According to HSE06, an Al$_{\mathrm{i}}$ center in beta-Ga$_2$O$_3$ (charge state +3) has a distance from Al to O (the 5th to 6th nearest O) of 2.17 Å, a stretching force constant between Al and O (the 5th to 6th nearest O) of -2.4 eV/Å², a distance from Al to Ga (the nearest Ga) of 2.50 Å and a stretching force constant between Al and Ga (the nearest Ga) of 8.1 eV/Å².